## Zr2InN in Cmcm
r2SCAN results
interband ε2 (3 eV): 14
interband ε2 (5 eV): 8.5